Calculated properties

crystal & space group & system & theory & remark & ε$_s$ & experimental value \\
\hline
ordered Cd$_{0.25}$Zn$_{0.75}$Te & R3m, No. 160 & +1.5% uniaxial strain along [11-20] & DFT (PBEsol) & doubtful & 11.9 & - \\
MgSnF6 & R-3 & - & r2SCAN meta-GGA & - & 4.8 & - \\
Sr2Sb2O7 & Imma & -0.8% biaxial strain in the (001) plane & r2SCAN meta-GGA & - & 13.3 & - \\
AgAl3As2Se2 & P-4m2 & - & DFT (PBEsol) & doubtful & 10.5 & - \\
CsGeF$_3$ & P2$_1$/m, No. 11 & - & r2SCAN meta-GGA & - & 5.0 & - \\
AlPS$_3$Se & P1, No. 1 & +1.6% biaxial strain in the (001) plane, other dimensions held & DFT (PBEsol) & - & 8.2 & - \\
indium oxyfluoride (InOF) & P2$_1$/c, No. 14 & - & r2SCAN meta-GGA & - & 16.2 & - \\
ordered Sc$_{0.5}$In$_{0.5}$N & Pmmm, No. 47 & - & DFT (PBEsol) & doubtful & 44.5 & - \\
silver aluminium sulfide (AgAlS$_2$) & P-4m2, No. 115 & at 0.5 GPa & DFT (PBEsol) & - & 8.3 & - \\
Li$_5$PS & P4/mmm, No. 123 & +0.8% uniaxial strain along [001] & DFT (PBEsol) & - & 14.6 & - \\
lithium metaborate (LiBO$_2$) & I-42d, No. 122 & - & r2SCAN meta-GGA & - & 7.7 & - \\
cesium hexachlorotitanate (Cs$_2$TiCl$_6$) & P-3m1, No. 164 & - & DFT (PBEsol) & - & 8.5 & - \\
AgCuAl$_2$Te$_4$ & I-4, No. 82 & +1% biaxial strain in the (100) plane & DFT (PBEsol) & doubtful & 11.5 & - \\
CsSeO$_4$ & P-1, No. 2 & - & r2SCAN meta-GGA & - & 5.6 & - \\
YAgO2 & P63/mmc & at 16 GPa & r2SCAN meta-GGA & - & 9.0 & - \\
Li2TlPO4 & I-42m & - & GAM & - & 17.7 & - \\
InGa$_2$AlO$_6$ & R-3, No. 148 & -0.75% biaxial strain in the (0001) plane & DFT (PBEsol) & - & 13.2 & - \\
Au$_2$Al$_2$SSe$_3$ & C2, No. 5 & - & r2SCAN meta-GGA & - & 9.7 & - \\
LiBSe$_2$ & I-42d, No. 122 & at 4.5 GPa & r2SCAN+D3(BJ) & - & 7.6 & - \\
Ir$_4$As$_4$TeSe$_3$ & R3, No. 146 & - & r2SCAN meta-GGA & - & 19.6 & - \\
MgZnSeTe & R3m & - & DFT (PBEsol) & - & 9.2 & - \\
Cd$_2$Sc$_3$InO$_8$ & R-3m, No. 166 & -3.6% biaxial strain in the (0001) plane & DFT (PBEsol) & - & 13.8 & - \\
BaSb$_2$Al$_2$O$_7$ & R32, No. 155 & -2.4% uniaxial strain along [11-20] & r2SCAN meta-GGA & - & 8.1 & - \\
strontium diphosphate (Sr$_2$P$_2$O$_7$) & C2/m, No. 12 & +2.25% shear strain between [001] and [010] & r2SCAN+D4 & - & 8.2 & unstrained Sr2P2O7 (α, Pnma): static permittivity = 7.1 (ceramic, at microwave frequency) \\
cubic BZO & - & +2% uniaxial strain along [001] & r2SCAN meta-GGA & - & 79.5 & unstrained BaZrO3 (Pm-3m): static permittivity = 43 (ceramic, at 1 MHz) \\
RbGaH4 & F-43m & - & GAM & - & 6.0 & - \\
SbNO & P3$_2$, No. 145 & - & r2SCAN meta-GGA & - & 9.1 & - \\
K2Sb2STe2Se & P1 & - & r2SCAN meta-GGA & - & 16.4 & - \\
Mg$_3$GeS$_4$ & I-42m, No. 121 & - & DFT (PBEsol) & - & 10.3 & - \\
YSeF & P63mc & - & r2SCAN meta-GGA & - & 12.0 & - \\
NaAuBaSe$_2$ & P2/c, No. 13 & - & r2SCAN meta-GGA & - & 10.4 & - \\
K$_2$YBiSe$_4$ & P2/m, No. 10 & - & r2SCAN meta-GGA & - & 19.8 & - \\